Computed values

crystal & space group & system & functional & result \\
\hline
Ag2 Al3 Ni1 & P4/mmm, No. 123 & -1.5% biaxial strain parallel to (001) & PET-OMat-S (machine-learned potential) & cell volume per atom 15.1 Å3/atom \\
CdS & - & sheet & DFT-r2SCAN & electron affinity (EA) 4.23 eV \\